First-principles data

At the r2SCAN+rVV10 level, BaGdAgSe2S [Cmcm] shows a maximum spin moment within an atomic sphere of 6.97 μB and a ΔE (lowest non-altermagnetic order minus lowest altermagnetic order) of -0.6 meV per magnetic atom.
According to r2SCAN meta-GGA, MoCrFe [No. 74] has a maximum spin moment within an atomic sphere of 2.11 μB and a ΔE (lowest non-altermagnetic order minus lowest altermagnetic order) of -16 meV per magnetic atom.
At the r2SCAN meta-GGA level, ScMgCoPt [F-43m] shows a maximum spin moment within an atomic sphere of 1.48 μB.
At the r2SCAN+rVV10 level, Tl9AmSe6 [I4/m] shows a maximum spin moment within an atomic sphere of 6.01 μB.
At the r2SCAN+rVV10 level, ReBrCl3 [C2/m] shows a maximum spin moment within an atomic sphere of 0.99 μB.
At the r2SCAN+U level, Cu3Fe2(SeO3)6 [No. 14] shows a maximum spin moment within an atomic sphere of 3.98 μB, an avg. spin splitting (VBM − 1 eV to VBM) of 0.016 eV, a mean spin splitting ⟨ΔEs⟩ of the empty bands (lowest 1 eV) of 0.003 eV and a ΔE (lowest non-altermagnetic order minus lowest altermagnetic order) of 1.0 meV per magnetic atom.
According to r2SCAN+rVV10, CoFeSe4 [No. 10] has a maximum spin moment within an atomic sphere of 2.42 μB.
At the r2SCAN+U+rVV10 level, CuMn2Cl6 [No. 12] shows a maximum spin moment within an atomic sphere of 4.40 μB.
At the r2SCAN+U level, MgNiPdO4 [No. 74] shows a maximum spin moment within an atomic sphere of 1.69 μB and a ΔE (lowest non-altermagnetic order minus lowest altermagnetic order) of -9.8 meV per magnetic atom.
According to r2SCAN meta-GGA, Rb3CoO2 [Pnma] has a maximum spin moment within an atomic sphere of 1.67 μB and a ΔE (lowest non-altermagnetic order minus lowest altermagnetic order) of -2.3 meV per magnetic atom.
According to r2SCAN meta-GGA, Co4InAs3 [No. 44] has a maximum spin moment within an atomic sphere of 0.66 μB and a ΔE (lowest non-altermagnetic order minus lowest altermagnetic order) of -19 meV per magnetic atom.
At the r2SCAN meta-GGA level, La4FeIn [No. 71] shows a maximum spin moment within an atomic sphere of 2.22 μB.
According to r2SCAN meta-GGA, WMnPt14 [No. 123] has a maximum spin moment within an atomic sphere of 4.07 μB.
According to r2SCAN+rVV10, CsGdZnS3 [No. 63] has a maximum spin moment within an atomic sphere of 6.96 μB and a ΔE (lowest non-altermagnetic order minus lowest altermagnetic order) of -1.5 meV per magnetic atom.
At the r2SCAN meta-GGA level, Cu2FeGa [No. 123] shows a maximum spin moment within an atomic sphere of 2.57 μB.
At the r2SCAN meta-GGA level, ScCo5P3 [Pnma] shows a maximum spin moment within an atomic sphere of 1.28 μB, an avg. spin splitting (VBM − 1 eV to VBM) of 0.015 eV, a mean spin splitting ⟨ΔEs⟩ of the empty bands (lowest 1 eV) of 0.015 eV, a highest degree of spin polarisation of an electric current of 7 % and a ΔE (lowest non-altermagnetic order minus lowest altermagnetic order) of -11 meV per magnetic atom.
According to r2SCAN meta-GGA, K2AuO2 [No. 139] has a maximum spin moment within an atomic sphere of 0.33 μB.
At the r2SCAN meta-GGA level, Ca2Ru7O18 [No. 2] shows a maximum spin moment within an atomic sphere of 1.22 μB.
At the r2SCAN+U level, FeIn2O4 [I41/amd] shows a maximum spin moment within an atomic sphere of 3.41 μB.
At the r2SCAN meta-GGA level, Gd2Te4O11 [No. 15] shows a maximum spin moment within an atomic sphere of 6.87 μB and a ΔE (lowest non-altermagnetic order minus lowest altermagnetic order) of -1.1 meV per magnetic atom.
According to r2SCAN+U, U2O2Cl5 [No. 65] has a maximum spin moment within an atomic sphere of 1.27 μB.
At the r2SCAN+U level, LaCuTa2O7Br [No. 123] shows a maximum spin moment within an atomic sphere of 0.64 μB.
According to r2SCAN meta-GGA, Sc2FeAl4Si2 [I4/mmm] has a maximum spin moment within an atomic sphere of 1.11 μB.
According to r2SCAN meta-GGA, Ta7Fe6 [R-3m] has a maximum spin moment within an atomic sphere of 2.29 μB.